First-principles data

When a (001)-oriented Sr2GaSi3 surface (space group Pmm2, no. 25) (terminated by Ga over Si and, on the other side, terminated by Sr over Si, Si, Sr and Si) is calculated with r2SCAN, the mean surface energy γ is 0.90 J m-2 and the mean direction-averaged surface stress (tensile positive) is 1.4 N/m.